Crystal; Space group; Case; Theory; Mean Si–O distance (defect Si to 2 O neighbours) [Å]
cubic yttrium sesquioxide; #206; (Si(Y)–Zr(Y)) defect complex, charge -2, C1 symmetry; PBEsol at r2SCAN's lattice; 1.805